Computed values

Q: What does TASK give for near-interfacial O_i defect in an a-HfO2/a-Al2O3 stack (in a-HfO2 3.2 Å from interface 2, nearest neighbours 1 Al + 1 Hf + 1 O when q = +2, 1 Al + 2 Hf when q = -2) (remark: one site in one model; the glass itself may hold the carrier; its depth differs with its charge; the same calculation in HSE06 missed its lab check)?
A: The transition level above valence band of amorphous HfO2 (0/-2) is 0.88 eV.

Q: What does RPBE//r²SCAN+rVV10 give for the etch step Cl2(g) → Cl (on 1 O and 1 Zn) + Cl (on 2 Zn), with the surface's Zn-O formed, and Zn-O parted (Cl2 breaking its Cl-Cl bond) on bare wurtzite ZnO(10-10) (1.34 nm² cell) (remark: not checked against measurements)?
A: The adsorption energy before reaction (negative if bound) is -0.27 eV and the reaction energy (from the separated reactants to the product) is -0.58 eV.

Task: estimate the harmonic transition-state theory on rev-vdW-DF2 result for the elementary step Ir(acac)3* + O* → Ir(acac)2* + CH3C(O)2CHC(CH3)O* (acac = acetylacetonate) on Ir(100) (acac: acetylacetonate) (remark: this method missed its lab check on barriers; the saddle is only one stage's, and another may be higher; DFT didn't follow the whole path).
Answer: log10 of the forward rate constant in s⁻¹ (200 °C, per site at unit coverages) -2.8, log10 of the forward rate constant in s⁻¹ (300 °C, per site at unit coverages) 0.1, log10 of the forward rate constant in s⁻¹ (400 °C, per site at unit coverages) 2.1 and log10 of the backward rate constant in s⁻¹ (300 °C, per site at unit coverages) -16.6

Task: estimate the HSE06 on r²SCAN geometries result for an O atom (bonded to 1 In and 3 Zn; 2.81 Å from the defect) at interstitial H (charge +1; as a hydroxyl; nearest metals Zn at 2.4 Å, Zn at 2.5 Å, Zn at 2.6 Å, In at 2.7 Å and Zn at 3.0 Å) in amorphous In-Zn oxide (In:Zn = 1:2) (remark: such values missed their lab check; a learned potential made the glass).
Answer: quadrupole coupling C_Q of ¹⁷O 2.16 MHz

Q: What does rev-vdW-DF2 give for SiBr3CH3* on Si-terminated ZrSi2(021) (c < a < b) (remark: this method missed its lab check on binding energies)?
A: The harmonic free energy of adsorption at 10 Pa (200 °C) is 0.78 eV, the harmonic free energy of adsorption at 10 Pa (300 °C) is 1.04 eV and the harmonic free energy of adsorption at 10 Pa (400 °C) is 1.29 eV.

Task: estimate the PBEsol on r²SCAN geometries result for an O vacancy (3.9 Å into the amorphous SiO2 from the electrode's outer plane; nearest its centre are Si at 1.2 Å, Si at 1.5 Å and O at 2.4 Å) in a stack of TaN(001)/amorphous SiO2/TaN(001) with an excess of 4.0 O atoms nm⁻² (remark: atoms' shifts narrowly missed their lab check; one small model of the interface).
Answer: initial-state Si 2p binding-energy shift caused by the defect (one atom 1.2 Å from the defect's centre) -0.15 eV, initial-state Si 2p binding-energy shift caused by the defect (one atom 1.5 Å from the defect's centre) 0.03 eV, initial-state O 1s binding-energy shift caused by the defect (one atom 2.4 Å from the defect's centre) -0.09 eV, initial-state O 1s binding-energy shift caused by the defect (mean over 2 atoms 2.5 Å from the defect's centre, the 3rd highest in value of 3 sorts there) -0.04 eV, initial-state O 1s binding-energy shift caused by the defect (one atom 2.5 Å from the defect's centre, the 2nd highest in value of 3 sorts there) 0.19 eV and initial-state O 1s binding-energy shift caused by the defect (one atom 2.5 Å from the defect's centre, the highest in value of 3 sorts there) 0.26 eV

Task: estimate the B3LYP-D4/C-PCM with no outer waters result for [Co(C10H12N2O8)]⁻(aq) (octahedral, singlet, ligand bound by 2 amine N and 4 carboxyl O; ligand, in any protonation state: ethylenediaminetetraacetate).
Answer: highest harmonic wavenumber 3158 cm-1

Q: What does r²SCAN+rVV10 give for the etch step (*O)3Si(OH) + HF(g) + NH3(g) → (*O)3SiF + H2O(g) + NH3(g) (HF replacing OH, with NH3 as the proton's relay) on α-quartz SiO2(10-10) with 7.6 vicinal silanols per nm² (1.31 nm² cell) (remark: a proton is already shared or passed in the adsorbed state)?
A: The zero-point correction to the co-adsorption energy of both molecules before reaction is 0.24 eV.

Task: estimate the r2SCAN meta-GGA result for Cu-on-Ni substitution at the coincidence heterointerface of Pnma NiSi(010) and WC-prototype TaN(0001) with Ta termination (one solute atom per 1.42 nm², with TaN strained 3.5% and -3% to fit a 5:19 surface-cell match at 7.4° rotation) (remark: not checked against measurements; an idealized interface, with no sites tried inside the TaN; the host has moments that may be an artifact; the conductor would break within itself first).
Answer: free-surface segregation energy from a substitutional site in bulk NiSi (negative if bound) (solute on the TaN fracture surface) -0.31 eV

Task: estimate the ωB97M-V/SMD//B3LYP-D4 result for the aqueous cleavage of the Ga-O bond of GaF2(H2O)-OGa(OH)2(H2O) (a cluster model of Ga2O3) by HF2⁻ (3 further explicit waters, etchant at 1 mol/L, a path on which the metal first binds the new group) (remark: this method missed its lab check; includes the metal's uptake of water; the metal may hold too few waters; forms with a further bridge, which can be much lower, were left out).
Answer: electronic energy of the reactant complex relative to the separated reactants -122.2 kJ/mol and electronic energy of the first intermediate relative to the separated reactants (with the bond whole and a new group other than water on the metal) -145.0 kJ/mol

Q: What does rev-vdW-DF2 give for 3-atom Bi cluster on clean Si(100), p(2×2) asymmetric-dimer reconstruction (lowest-energy geometry found, no chemical reaction with the support) (remark: the same calculation in r2SCAN+rVV10 missed its lab check)?
A: The binding energy per atom against isolated adatoms (positive if bound) is 0.59 eV, the energy to detach one atom as an isolated adatom is 0.20 eV and the binding energy per atom against free atoms (positive if bound) is 3.34 eV.

Task: estimate the DD-PBE0 on HSE06 geometries result for the Mg_Ti-V_O complex in tetragonal strontium titanate (charge +1, spin 1/2, on the O site with 4 Sr and 2 Ti at a mean 2.49 Å, about C1 symmetry, nucleus: Mg with 5 O at 1.94 to 2.01 Å, part of the defect, 4.21 Å from the atom with the most spin) (remark: this charge is never the stable one; some of the distortion may be the host's own; the isotropic part lacks core polarization).
Answer: isotropic ²⁵Mg hyperfine coupling a -0.01 MHz and axial ²⁵Mg hyperfine coupling b (A∥ = a + 2b) -0.05 MHz

Q: What does r²SCAN+rVV10 with HSE06 band edges give for the Mn_Sb defect in rhombohedral antimony telluride (R-3m) (under the most favourable growth conditions for the dopant, Δμ_Mn = -1.18 eV and Δμ_Sb = -0.21 eV relative to the elemental phases) (remark: an unsure finite-size correction; not checked against measurements)?
A: The formation energy with Fermi level at valence band top (charge -1) is 0.15 eV and the formation energy with Fermi level in mid gap is -0.07 eV.

Task: estimate the ωB97X-D3(BJ) result for the reactant complex of the gas-phase protolysis Co(Me-amd)2 + HCOOH → Co(Me-amd)(HCOO) + HMe-amd (quartet; HMe-amd: N,N'-dimethylacetamidine, Me-amd: N,N'-dimethylacetamidinate).
Answer: entropy at 298 K and 1 bar relative to the separated reactants -152.6 J/(mol K), total Hirshfeld charge on the first reactant's atoms 0.10 e and net spin population on the first reactant's atoms 3.00

Q: What does PBEsol ΔSCF on r²SCAN+rVV10 geometries give for a surface F atom (bonded to Hf; 1.8 Å below the adsorbate-free surface's top heavy atom) beside intact adsorbed ZnEt2 on amorphous HfO2 with 6.7 F atoms/nm² (adsorbed at an areal density of 0.84/nm²) (remark: its lab check passed, but had no case like this; one small patch, and a learned potential made the glass; the surface is metastable, as it has a lower form; a bond of the surface opens)?
A: The core-level F 1s binding energy (from the vacuum level of the adsorbate-free surface, calibrated to one measured line) is 690.21 eV.

Q: What does RPBE//rev-vdW-DF2 give for (CH3)2NNH2 on MeCp-covered Rh(111) (MeCp coverage 1.9 nm⁻²) (surface cell area 1.57 nm²) (remark: the same calculation in rev-vdW-DF2 missed its lab check on clean surfaces; the clean surface's cell may differ in width)?
A: The change in adsorption energy from the clean surface (positive if weaker) is 0.54 eV.

Q: What does HSE06 hybrid DFT give for interstitial H near the interface of HfO2/SiO2 on Si(110) (1.2 Å into the Si from interface 1, the upper (110) face of Si against SiO2, bonded to 1 O at charge +1, bonded to 1 Si at charge -1) (remark: one site in one model)?
A: The net spin moment (charge state 0) is 1 μB, the length of the H atom's shortest bond, to Si (charge state 0) is 1.528 Å, the intrinsic atomic orbital (IAO) charge of the H atom (charge state 0) is -0.12 e and the largest Hirshfeld spin of one atom, on Si (charge state 0) is 0.40 μB.

Q: What does RPBE//rev-vdW-DF2 give for SiH2I2* scission to SiH2I* + I* on Si-terminated RhSi (011) (MnP structure type, axis convention b < a < c) precovered by 8.8 Cl nm⁻² (surface cell area 1.58 nm²) (remark: a lower path may have been missed; the reactant is unbound in this method, so this means little)?
A: The activation barrier from the adsorbed reactant is 0.93 eV.

Task: estimate the harmonic transition-state theory on optB88-vdW//rev-vdW-DF2 result for the reaction SiH3CH3* → CH3* + SiH3* on Si-terminated CoSi2(111) precovered with 5.4 CH3 per nm² (surface cell area 1.12 nm²) (remark: the same calculation in rev-vdW-DF2 missed its lab check on clean surfaces' barriers; the surface itself rearranges).
Answer: log10 of the forward rate constant in s⁻¹ (200 °C) -8.4, log10 of the forward rate constant in s⁻¹ (300 °C) -5.0, log10 of the forward rate constant in s⁻¹ (400 °C) -2.6 and log10 of the reaction probability per collision from the gas (300 °C, if the layer doesn't block it) -16.2

Q: What does r²SCAN with a full core hole give for the O atom (of those within 4 Å) whose 1s level changes most at an O vacancy (charge 0) in amorphous In-Ga oxide (In:Ga = 1:1) (remark: such values missed their lab check; a learned potential made the glass; some sites may ionize in a larger cell; some sites aren't minima in HSE06; some sites include a lasting rearrangement of the glass)?
A: The centroid of the O K-edge absorption (over 528 to 548 eV, with 1 eV broadening, calibrated to ZnO's measured peak, highest of 32 sites) is 539.24 eV, the scatter (1σ) of the centroid of the O K-edge absorption (over 32 sites) is 0.30 eV, the centroid of the O K-edge absorption (over 528 to 548 eV, with 1 eV broadening, calibrated to ZnO's measured peak, mean over the 5 sites where it's bonded to 3 Ga) is 538.56 eV, the centroid of the O K-edge absorption (over 528 to 548 eV, with 1 eV broadening, calibrated to ZnO's measured peak, mean over the 11 sites where it's bonded to 2 In and 1 Ga) is 538.42 eV, the centroid of the O K-edge absorption (over 528 to 548 eV, with 1 eV broadening, calibrated to ZnO's measured peak, mean over the 3 sites where it's bonded to 2 In and 2 Ga) is 538.40 eV and the centroid of the O K-edge absorption (over 528 to 548 eV, with 1 eV broadening, calibrated to ZnO's measured peak, mean over the 3 sites where it's bonded to 3 In) is 538.52 eV.

Task: estimate the r²SCAN+rVV10 result for the reaction N-SiH2(NHtBu)* + NH2 → N-SiH(NH2)(NHtBu)* + H (ligand's substitution by a radical; following N-H* + SiH2(NHtBu)2 → N-SiH2(NHtBu)* + tBuNH2; the grafted Si is bonded to one NH of the surface) on β-Si3N4(0001) terminated with 6.0 NH2 and 6.0 NH groups per nm² (1.50 nm² surface cell) (remark: not checked against measurements).
Answer: reaction energy (from the separated reactants to the separated products) -0.71 eV

Task: estimate the r2SCAN meta-GGA result for a Zn atom (bonded to 4 O; 2.76 Å from the defect) at interstitial H (charge -1; as H on metal; nearest metals In at 1.8 Å, In at 2.2 Å, Zn at 2.8 Å, In at 3.2 Å and Ga at 3.4 Å) in amorphous In-Ga-Zn oxide (In:Ga:Zn = 3:2:1) (remark: such values missed their lab check; a learned potential made the glass; usually not the lowest form at this charge).
Answer: quadrupole coupling C_Q of ⁶⁷Zn -23.9 MHz and field-gradient asymmetry η 0.58

Q: What does r²SCAN ΔSCF on r²SCAN+rVV10 geometries give for a Si atom (in Cl4Si2; bonded to 2 Cl and Si, and to N of the surface; one of 2 alike) of reacted Si2Cl6 (split into Cl4Si2 (on Ga and N) and 2 × Cl (on Ga)) on clean GaN(10-10) (adsorbed at an areal density of 1.01/nm²) (remark: its lab check passed, but had no case like this; other products may be lower)?
A: The core-level Si 2p3/2 binding energy (from the vacuum level of the adsorbate-free surface, calibrated to one measured line) is 107.48 eV.

Task: estimate the r2SCAN meta-GGA result for an O atom (bonded to 3 Ga; 2.97 Å from the defect) at an O vacancy (charge +2; the missing O was bonded to 3 Ga; nearest metals Ga at 2.0 Å, Ga at 2.2 Å, Ga at 2.6 Å, Ga at 3.1 Å and Ga at 3.4 Å) in amorphous Ga2O3 (remark: such values missed their lab check; a learned potential made the glass).
Answer: quadrupole coupling C_Q of ¹⁷O 4.62 MHz and field-gradient asymmetry η 0.67

Q: What does r²SCAN with a full core hole give for an O atom (neighbours Ga at 1.82 Å (which has 4 O), Zn at 1.99 Å (4 O), In at 2.09 Å (5 O); 2.85 Å from the defect) at an O vacancy (charge +2; the missing O was bonded to 2 In and 1 Ga; nearest metals In at 2.2 Å, Ga at 2.9 Å, Zn at 3.2 Å, In at 3.4 Å and Ga at 3.8 Å) in amorphous In-Ga-Zn oxide (In:Ga:Zn = 2:1:1) (1 eV broadening, energy scale calibrated to ZnO's measured peak) (remark: not checked against measurements; a learned potential made the glass)?
A: The peak cross-section of the O K-edge absorption (1st of 3 peaks) is 1.06 Mb, the peak cross-section of the O K-edge absorption (2nd of 3 peaks) is 0.92 Mb and the peak cross-section of the O K-edge absorption (3rd of 3 peaks) is 0.44 Mb.

Q: What does r²SCAN on HSE06 geometries give for Hf on Y's site next to Zr on Y's site in cubic Y2O3 (Ia-3) (charge +1, spin 1/2, on the Y site with 6 O at a mean 2.28 Å and the Y site with 6 O at a mean 2.28 Å, about C1 symmetry, nucleus: O with 1 Zr at 2.13 Å and 3 Y at 2.26 to 2.33 Å, 2.13 Å from the atom with the most spin)?
A: The quadrupole coupling eQVzz/h of ¹⁷O is -1.43 MHz and the net spin on the atom (in its Voronoi cell) is 0.081 electrons.

Task: estimate the optB86b-vdW result for a bilayer of PtSSe (S-Pt-Se from the bottom) on PtSSe (Se-Pt-S from the bottom) in AcB CaB stacking (stacking notation starts at the bottom, capitals mark anions) (remark: not checked against measurements).
Answer: electrostatic potential step (vacuum above minus below) -97.5 mV, interlayer shear mode of rigid layers 19.3 cm-1, interlayer breathing mode of rigid layers 29.8 cm-1 and mean electrostatic potential at the upper layer's atoms minus the lower's -87.0 mV

Task: estimate the r²SCAN+rVV10 result for one Xe atom in hydrogenated amorphous silicon carbon nitride (SiCN:H) with 21 at.% H (model composition Si46N32C26H28) (at one cell's bottleneck, in a ring of 10 Si, 6 C and 4 N atoms, centred 1.83 Å from the nearest atom of the undisturbed glass, closest contact Xe to H 2.49 Å) (remark: not checked against measurements; the glass is a bond-switching model; counted from a lower form of the glass).
Answer: barrier to diffusion (highest point of the easiest path through the glass, relative to the lowest site) 1.82 eV

Q: What does ωB97M-V//ωB97X-D3(BJ) give for the addition OsO4(g) + N2H4(g) → OsO3(NH2NH)(OH)(g)?
A: The Eckart tunneling factor at the highest transition state (100 °C) is 2.9, the Eckart tunneling factor at the highest transition state (200 °C) is 1.9, the Eckart tunneling factor at the highest transition state (300 °C) is 1.5 and the Eckart tunneling factor at the highest transition state (400 °C) is 1.4.

Task: estimate the LC-ωPBE-D3(BJ)/SMD//B3LYP-D4 with no outer waters and a literature proton hydration energy result for the acid dissociation [Sn(C6H6O7)(H2O)] ⇌ [Sn(C6H5O7)(H2O)]⁻ + H⁺ in water (ligand, in any protonation state: citrate) (remark: the same calculation in ωB97M-V/SMD missed its lab check; the method's mean absolute error on like measurements is 4.1 log units).
Answer: pKa at 25 °C 1.7

Q: What does r²SCAN+rVV10 give for a single Na adatom on 1L-MoTe2 (remark: this method missed its lab check on metal adatoms)?
A: The adsorption energy from the free atom (negative if bound) is -1.108 eV.

Q: What does ωB97M-V/SMD//B3LYP-D4 with 12 explicit outer waters and a learned potential's vibrations give for the aqueous conversion of [Bi(C6H6O7)(H2O)5]⁺ (dodecahedral, singlet, ligand bound by 1 alcohol OH and 2 carboxyl O, protonated at carboxyl O and coordinated alcohol O) to [Bi(C6H6O7)(H2O)3]⁺ (pentagonal pyramidal, singlet, ligand bound by 1 alcohol OH and 2 carboxyl O, protonated at carboxyl O and coordinated alcohol O) (balanced by liquid water; ligand, in any protonation state: citrate) (remark: not checked against measurements; unsure by about 10 kJ/mol)?
A: The standard Gibbs energy change at 25 °C is 16.0 kJ/mol.